Simulation summary

zinc blende AlN co-doped with 8.33% Li and 8.33% Ta on the cation sites, stress-free, Al₄₀Li₄Ta₄N₄₈ SQS supercell, one configuration / r²SCAN+rVV10 / unit-cell volume per cation site 21.55 Å^3
a-In-Ga-O (cation ratio In:Ga = 1:5), Ga atom (bonded to 4 O; to 5 O without the defect; 2.16 Å from the defect) at an O vacancy (charge 0; the missing O was bonded to 2 In and 2 Ga; nearest metals Ga at 1.0 Å, Ga at 2.2 Å, In at 2.2 Å, In at 2.8 Å and Ga at 3.2 Å) / r2SCAN (remark: such values missed their lab check; a learned potential made the glass) / ⁷¹Ga QCC (C_Q) 21.8 MHz / EFG asymmetry parameter η 0.23
InGaZnO₄ (IGZO) (space group P2/m), Mg_Zn-W_In pair, Ga and Zn ordered in rows, charge +1, spin 1, on the In site with 6 O at a mean 2.19 Å, about C1 symmetry, nucleus: Mg with 5 O at 1.96 to 2.21 Å, part of the defect, 3.57 Å from the atom with the most spin / r²SCAN on HSE06 geometries (remark: sensitive to the k-mesh; the isotropic part lacks core polarization) / isotropic hyperfine constant a(²⁵Mg) -0.41 MHz / axial component b of the ²⁵Mg hyperfine tensor (A_∥ = A_iso + 2b) -0.11 MHz
Lu-doped layered hexagonal GaN (33.3% of cation sites, layers held flat), in-plane lattice fixed to that of wurtzite (0001) at -3% biaxial strain, one Ga₃₂Lu₁₆N₄₈ special quasirandom structure / r²SCAN+rVV10 / average Bader charge of Ga 1.58 e / average Bader charge of Lu 1.96 e / average Bader charge of N -1.71 e
a-In-Ga-O (cation ratio In:Ga = 1:2), O atom (bonded to 1 In and 2 Ga at 1.83 to 2.06 Å), melt-quench model no. 8, without defects / HSE06 on r²SCAN geometries (remark: such values missed their lab check; a learned potential made the glass) / electric quadrupole coupling constant C_Q of the O-17 nucleus 5.47 MHz
hydrogen-covered Si(001) (2×1 reconstruction, lateral strain −3.0%), neutral S atom on Si's site, lateral cell size 2.22 nm² / HSE06-D3(BJ)//r²SCAN+rVV10 (remark: a carrier lies partly on the slab's underside; includes a rearrangement of the surface; its k-points omit Γ, so the gap may be too wide) / theoretical gap of the thin slab with its surface states (with S in the third atomic layer (under a dimer row)) 1.04 eV / highest occupied level of the slab (with S in the third atomic layer (under a dimer row), relative to vacuum) -4.81 eV / lowest unoccupied level of the slab (with S in the third atomic layer (under a dimer row), relative to vacuum) -3.78 eV
Hf₀.₅Zr₀.₅O₂ in the tetragonal P42/nmc structure with Tm replacing 6.25% of the cations, charge-balanced by vacancies on 1.56% of the O sites, stress-free, Hf₁₅Zr₁₅Tm₂O₆₃ SQS supercell, one configuration / r²SCAN+rVV10 (remark: not checked against measurements) / smallest of the three pseudocubic lattice parameters 5.077 angstrom / intermediate edge length of the pseudocubic cell 5.085 angstrom / longest edge of the pseudocubic cell 5.165 angstrom
As on Ga's site near the interface of Al2O3 on As-terminated GaAs(001), 2.5 Å into the GaAs from interface 2, the lower As-terminated (001) face of GaAs against Al2O3, at a site bonded to 4 As / TASK (remark: one site in one model; shallow levels aren't counted) / sole stable charge state within the GaAs band gap 0.00 e
gas-phase proton-transfer reaction MoBr₄ + H₂O₂ → Mo(OOH)Br₃ + HBr / PBE0-D3(BJ)//ωB97X-D3(BJ) (remark: the same calculation in ωB97M-V missed its lab check on activation energies; the saddle lies below the separated products) / Δ‡H at 298 K (triplet PES, referenced to separated reactants) 10.6 kJ/mol
hydroxylated (0001) surface of wurtzite-type ZnO, bearing 5.6 bridging OH groups per square nanometre, reaction O-H* + InCp → O-In* + CpH (first ligand exchange), lateral cell area of 1.08 nm² / r²SCAN+rVV10 (remark: the polar slab has an unscreened field) / product-state bond length of the newly formed In–O bond 2.10 angstrom
amorphous In-Ga-Zn oxide (In:Ga:Zn = 2:1:3), In atom (with a share of the trapped electrons; neighbours O at 2.12, 2.28, 2.34, 2.38 and 2.43 Å; nearest metal Zn at 2.77 Å; 2.74 Å from the defect) at interstitial H (charge -1; as a hydroxyl; nearest metals Zn at 2.5 Å, In at 2.5 Å, Zn at 2.5 Å, Zn at 2.6 Å and In at 2.7 Å) / LAK on r²SCAN geometries (remark: such values missed their lab check, which had only other elements; a learned potential made the glass; it may ionize in a larger cell; metals trap two of the electrons, and in HSE06 such forms are almost never as stable as charge +1) / QCC C_Q for In-115 -338 MHz / EFG asymmetry parameter η 0.41
hexagonal La2O3 (space group P-3m1), Al on La's site next to N on O's site, charge 0, spin 1/2, on the O site with 6 La at a mean 2.73 Å, about Cs symmetry, nucleus: O with 1 Al at 1.80 Å and 3 La at 2.55 to 2.66 Å, 3.2 Å from the atom with the most spin, mean of 2 alike / r²SCAN on HSE06 geometries (remark: this charge is never the stable one) / ¹⁷O quadrupolar coupling constant C_Q -1.41 MHz / Voronoi spin population of the atom 0.021 electrons
a-Ga-Zn-O (cation ratio Ga:Zn = 2:1), O atom (bonded to 2 Ga and 1 Zn; 2.87 Å from the defect) at interstitial H (charge -1; as H on metal; nearest metals Zn at 1.6 Å, Ga at 1.9 Å, Ga at 2.9 Å, Ga at 2.9 Å and Ga at 3.0 Å) / LAK on r²SCAN geometries (remark: such values missed their lab check; a learned potential made the glass; usually not the lowest form at this charge) / electric quadrupole coupling constant C_Q of the O-17 nucleus 4.53 MHz
a Si dangling bond (backed by three Si) near the interface of HfSiO4 on Si(001), 0.6 Å into the Si from interface 1, the upper (001) face of Si against HfSiO4, total charge +1, reaction: Si-H + H on an anion → bare Si + H2 / HSE06 + transition-state theory with a kT/h prefactor (remark: one path at one site in one model; the H2 is bound to the site; the reactants have a lower arrangement; this method missed its lab check) / log10(k_f/s⁻¹) with zero-point energy correction at 125 °C 6.2 / log10(k_f/s⁻¹) with zero-point energy correction at 400 °C 9.1
ZrSiO₄ (zirconium silicate) (space group I4₁/amd), F_O-La_Zr pair, charge -1, spin 1/2, about Cs symmetry, nucleus: Zr with 7 O at 2.14 to 2.35 Å and 1 F at 2.38 Å, with the most spin / r²SCAN on HSE06 geometries (remark: hardly checked against measurements for such a metal; this charge is never the stable one; much of the isotropic part may be the PAW potential's error; the isotropic part is numerically unsure by about 3 MHz; the orbital term is left out, and may be large; the isotropic part lacks core polarization; in a test radical the isotropic part was over 25% off the all-electron value) / ⁹¹Zr Fermi contact term A_iso 180 MHz
ZrO₂ (zirconia) (space group Pca2₁), point defect Feᵢ / r²SCAN with HSE06 band edges (remark: a lower state may be missing; a further charge may be stable) / lower limit of the stable charge states -2 e